A vacancy of Si in Si2N2O (Cmc21) (charge +1, spin 1/2, about C1 symmetry, nucleus: Si with 1 O at 1.64 Å and 3 N at 1.70 to 1.72 Å, 1.64 Å from the atom with the most spin) was studied in PBEsol on HSE06 geometries (remark: the state is in doubt; the isotropic part lacks core polarization), where its isotropic ²⁹Si hyperfine coupling a equals 36.8 MHz and its axial ²⁹Si hyperfine coupling b (A∥ = a + 2b) equals -0.81 MHz.
The etch step F2(g) → F (on a further Si and a further Si) + F (on the site's own Si), with the surface's Si-Si parted (the first reaction of F2 near the Si-Si back bond of (*Ge)(*Si)SiF2; once the site has reacted with 1 F2; Ge in place of one of the site's Si neighbours) on dimerized Si(100)-(2×1) with one terminal Si-F bond per dimer atom (1.18 nm² cell) was studied in r2SCAN+rVV10 (remark: its k-points omit Γ, so the gap may be too wide), where its theoretical gap of the thin slab with its surface states (before the step) equals 1.45 eV and its theoretical gap of the thin slab with its surface states (with the products adsorbed) equals 0.99 eV.
Within ωB97X-D3(BJ), gaseous CuCl(OH2)⁺ (doublet, cation of: aquachlorocopper) is found to have a Cu-Cl distance of 2.040 Å, a Cu-O distance of 1.919 Å and a Cl-Cu-O angle of 180 degrees.
Be on Hf's site in monoclinic HfO2 (P21/c) (net spin 0 μB at charge 0 and 1 μB at charge -1, in a metastable form at charge 0) was studied in HSE06 (remark: it has rearranged away from the named sites; the same atoms are lower as another defect; one charge is never the lowest (negative U)), where its mass-weighted displacement ΔQ between the charge states (0/-1) equals 4.94 amu^½ Å and its largest displacement of an atom between the charge states (0/-1) equals 0.52 Å.
the unimolecular decomposition of RhI₂(g) to RhI(g) and I(g) was studied in PBE0-D3(BJ)//ωB97X-D3(BJ) (remark: not checked against measurements; a ground state's spin is unsure), where its bond dissociation energy at 0 K equals 2.11 eV.
the gas-phase ion-pair process e⁻ + C₂F₅CN → C₂F₅⁺ + CN⁻ + e⁻ (parent molecule: pentafluoropropionitrile) was studied in B2GP-PLYP-D3(BJ)//ωB97X-D3(BJ) (remark: not checked against measurements), where its thermochemical threshold energy at 0 K equals 10.12 eV.
The etch step *Al + *OH + HBr(g) → *Al-Br + H2O(g) (HBr turning OH into H2O) on hydroxylated α-Al2O3(1-102), with 4.1 terminal OH and 4.1 bridging OH per nm² (1.22 nm² cell) was studied in r2SCAN+rVV10, where its zero-point correction to the reaction energy (from the separated reactants to the separated products) equals 0.06 eV.
Within HSE06, K in an interstitial position (Kᵢ) in low quartz (silicon(IV) oxide) (remark: a lower state may be missing; a further charge may be stable; this method missed its lab check) is found to have a highest stable charge of 1 e and a lowest stable charge of 0.00 e.